Calculated properties

formula & space group & functional & result \\
\hline
Mg₃Pd₄Zn & I4/mmm & DFT (r2SCAN) & Pd 4d PDOS at E_F (states/eV/Pd atom) 0.16; Zn 3d PDOS at E_F (states/eV/Zn atom) 0.006 \\
BaAsS₃ & P2₁/c & r²SCAN+rVV10 & enthalpy of formation -1.18 eV atom⁻¹ \\
SrCeV₂O₈ & I4̄m2 & DFT (r2SCAN) & enthalpy of formation -3.07 eV atom⁻¹ \\
AcOAt & P4/nmm & r²SCAN+rVV10 & nearest-neighbour Ac–O distance 2.49 angstrom; nearest-neighbour Ac–At distance 3.65 angstrom \\
ZnRhF₆ & R3̄ & DFT (r2SCAN) & C11 60.7 GPa; C12 9.3 GPa; C13 35.9 GPa; C33 96.6 GPa; C44 40.0 GPa; C14 -16.2 GPa \\
Ba2SrUO6 & Fm-3m & DFT (r2SCAN) & nearest-neighbour U–O distance 2.07 angstrom; nearest-neighbour Sr–O distance 2.38 angstrom; nearest-neighbour Ba–O distance 3.16 angstrom \\
NiAu₂Zn₃ & P4/mmm & DFT (r2SCAN) & calculated band gap with SOC 0.00 eV \\
Fe₂IrCl₈ & Cm & r²SCAN+U+rVV10 & conduction-band effective mass 42.00 m₀ \\